DFT results

| crystal | symmetry | case | theory | bulk elastic modulus [GPa] | experiment |
|---|---|---|---|---|---|
| orthorhombic AlAg7 | Fmmm | - | EAM (force field) | 99 | - |
| hexagonal InRbAsH | P63mc | - | MACE-MPA-0+D3(BJ) (machine-learned potential) | 30 | - |
| B2 YMg | Pm-3m | - | MACE-MPA-0 (machine-learned potential) | 43 | bulk modulus = 42 GPa (Voigt average from measured stiffnesses) |
| trigonal CoTeBr | P3m1 | on the lattice of RhTeBr | rev-vdW-DF2 | 20 | - |
| tetragonal TiNbN | P4/nmm | - | MACE-MPA-0 (machine-learned potential) | 203 | - |
| monoclinic HgIrS4 | P2/m | - | r²SCAN | 63 | - |
| tetragonal AlTaTi2 | P4/mmm | - | MACE-MPA-0 (machine-learned potential) | 128 | - |
| tetragonal ZnIr4Ca2Si3 | P-4m2 | - | SevenNet-l3i5 (machine-learned potential) | 154 | - |
| tetragonal CoPd2Re | I4/mmm | - | LDA | 303 | - |
| CuAlS2 | P42/m | - | r²SCAN | 14 | CuAlS2 (chalcopyrite, I-42d): bulk modulus = 94 GPa |
| orthorhombic PdY | Cmcm | - | r²SCAN | 89 | - |
| Sr2Au2InGa5 | C2 | on the lattice of Sr2Zn2InGa5 | PET-OMat-S (machine-learned potential) | 59 | - |